Calculated properties

- Sr3Pb3Cu3O8Cl in Pm: HSE calculated E_g 0.08 eV
- CaCd5O6 in C2/m: HSE calculated E_g 1.57 eV
- BaCuCm2O5 in P4/mbm: r²SCAN calculated E_g 1.48 eV
- K4Cu3O6 in C2/m: HSE calculated E_g 0.76 eV
- Cs3K2UO6 in C2/m: HSE calculated E_g 0.62 eV
- trirubidium phosphide (Rb3P) in P63/mmc: r²SCAN+rVV10 calculated E_g 0.19 eV
- C32H24N2O2 in P-1: r²SCAN+rVV10 calculated E_g 1.27 eV
- PdAu2 in I4/mmm: HSE calculated E_g 0.00 eV